## SiHMe3 adsorbed on α-cristobalite SiO2(101) with 4.9 single silanols per nm², coverage 0.61 × 10¹⁴ cm⁻², molecular state
r2SCAN+rVV10 results
remark: this method missed its lab check
adsorption energy (negative if bound): -0.42 eV

## adsorbed AlCl3 on Si(111):F with every surface Si site bearing one F, coverage 0.87 × 10¹⁴ cm⁻², molecular state
CCSD(T)-corrected RPA+rSE//r2SCAN+rVV10 results
remark: not checked against measurements; an idealized termination; counts from the monomer, though the vapour can be largely dimers
adsorption energy (negative if bound): -0.56 eV